{"compound": "Ca6ZrSe8", "space_group": "Fm-3m", "method": "hybrid DFT (HSE06)", "calculated smallest direct gap [eV]": 2.540}
{"compound": "Rb₂CaMgSb₂", "space_group": "P-4m2, tetragonal", "method": "WC", "calculated smallest direct gap [eV]": 1.178}
{"compound": "KRb3Pt2H4", "space_group": "P-4m2", "method": "MGGAC", "calculated smallest direct gap [eV]": 2.312}
{"compound": "Li₇TaO₆", "space_group": "R3, rhombohedral", "system": "-0.75% biaxial strain in the (11-20) plane", "method": "rev-vdW-DF2", "calculated smallest direct gap [eV]": 4.806}